hybrid DFT (HSE06) run on PtPdGeSi (space group P4mm) finished: calculated bandgap = 0.00 eV
HSE12 run on C₄H₅N₃O₂ (space group P1), pressurized to 3 GPa finished: calculated bandgap = 3.37 eV
TASK run on CH₄P₂Te (space group P2₁2₁2), pressurized to 0.5 GPa finished: calculated bandgap = 0.60 eV
rev-vdW-DF2+SOC run on ThNI (thorium nitride iodide) (space group P4/nmm) finished: calculated bandgap = 2.30 eV
HISS+SOC run on AtIBr₂ (space group Cmc2₁) finished: calculated bandgap = 1.66 eV
hybrid DFT (HSE06) run on CaLuSi2 (space group Amm2) finished: calculated bandgap = 0.00 eV
hybrid DFT (HSE06) run on Y6ScInN8 (space group P2/m), -1.5% biaxial strain in the (100) plane finished: calculated bandgap = 1.43 eV
TPSS run on MgHgZnTe₃ (space group Imm2), applied [010]–[001] shear of +5.4% finished: calculated bandgap = 0.77 eV
rev-vdW-DF2 run on Y2Pt5Si2 (space group P4/mmm) finished: calculated bandgap = 0.00 eV
hybrid DFT (HSE06) run on V₂RuIrRh₈ (space group C2/m), applied [100]–[010] shear of +2.4% finished: calculated bandgap = 0.00 eV
hybrid DFT (HSE06) run on Hf₅ZrO₃ (space group R3) finished: calculated bandgap = 0.00 eV
DFT (PBEsol) run on ordered GeSe₀.₂₅Te₀.₇₅ (space group Cm) finished: calculated bandgap = 0.28 eV
DFT (PBEsol) run on YSc₂InN (space group P4/mmm), (100) in-plane biaxial strain of +3% finished: calculated bandgap = 0.00 eV
SCAN0 run on Rb₃Na₃Cd₆AsP₅ (space group P31m) finished: calculated bandgap = 1.68 eV
PBE0 run on Mg₄Sn₃S₇ (space group Imm2) finished: calculated bandgap = 1.22 eV
hybrid DFT (HSE06) run on ordered HfPtSe₃.₅Te₀.₅ (space group P3m1) (remark: doubtful: so small a gap may close between the k-points) finished: calculated bandgap = 0.09 eV